{"formula": "gas-phase ion-pair formation e⁻ + W(SiMe3)F5 → W(SiMe3)F4⁺ + F⁻ + e⁻", "xc": "ωB97M-V//ωB97X-D3(BJ)", "remark": "not checked against measurements; a ground state's spin is unsure", "Eth (thermochemical, 0 K) [eV]": 8.61}
{"formula": "the gas-phase dissociative electron attachment e⁻ + CoOCl → CoO + Cl⁻", "xc": "r²SCAN-D4//ωB97X-D3(BJ)", "remark": "not checked against measurements", "Eth (thermochemical, 0 K) [eV]": 0.67}
{"formula": "gas-phase dissociative ionization e⁻ + SnMe2I → SnMe2 + I⁺ + 2 e⁻", "xc": "B2GP-PLYP-D3(BJ)//ωB97X-D3(BJ)", "remark": "not checked against measurements", "Eth (thermochemical, 0 K) [eV]": 12.13}
{"formula": "Rh(CO)2 + Br⁻ channel of DEA to gaseous RhBr(CO)2", "xc": "CCSD(T)//ωB97X-D3(BJ)", "remark": "not checked against measurements", "Eth (thermochemical, 0 K) [eV]": -0.01}
{"formula": "the gas-phase dissociative electron attachment e⁻ + ZrCp → Zr⁻ + Cp", "xc": "CCSD(T)//ωB97X-D3(BJ)", "remark": "not checked against measurements; a ground state's spin is unsure; an atom's spin-orbit lowering may be too small", "Eth (thermochemical, 0 K) [eV]": 3.72}
{"formula": "the gas-phase ion-pair formation e⁻ + LaH(vinyl)2 → La(vinyl)2⁺ + H⁻ + e⁻", "xc": "r²SCAN-D4//ωB97X-D3(BJ)", "remark": "not checked against measurements", "Eth (thermochemical, 0 K) [eV]": 6.99}
{"formula": "fragmentation of gaseous Rh(NH2)3 into Rh(NH2)2 and NH2⁻ upon electron capture", "xc": "ωB97M-V//ωB97X-D3(BJ)", "remark": "not checked against measurements", "Eth (thermochemical, 0 K) [eV]": 2.03}
{"formula": "the gas-phase dissociative ionization e⁻ + BiO → Bi⁺ + O + 2 e⁻", "xc": "PBE0-D3(BJ)//ωB97X-D3(BJ)", "remark": "not checked against measurements; an atom's spin-orbit lowering may be too small", "Eth (thermochemical, 0 K) [eV]": 10.82}